Computed values

The band of the rock of CH3 bonded to Si (mixed with the antisymmetric Si-C stretch of CH3 bonded to Si; the 2nd highest in wavenumber of 3 such; 2 modes per cell) at the reacting site before the step O-SiMe3* + ZrCp(NMe2)3 → O-Zr(C5H5)(NMe2)2* + SiMe3(NMe2) (earlier: SiMe3(NMe2) binds at O-H and loses NMe2 as HNMe2) on SiO$_{2}$(101) (α-cristobalite, 4.9 single silanols/nm²) (1.6 nm² cell) was studied in DFT-PBEsol (remark: not checked against measurements; rough, from few k-points), where its sum of the two in-plane components of the infrared intensity per cell equals 96 km/mol.